First-principles data

Formula, Space group, Theory, Remark, "Energy of mixing ΔE_mix (reference states: PbTe and SnTe, both in space group P63/mmc) [meV per atom]"
Pb1 Sn2 Te3, P6322, r2SCAN-L, doubtful: the cell and its end members may not have kept one structure, 4.570